First-principles data

When Pd2La3Ge4 (C2/m) (-0.5% uniaxial strain along [010]) is calculated with MACE-MPA-0 (machine-learned potential), the V/N is 24 Å³ per atom.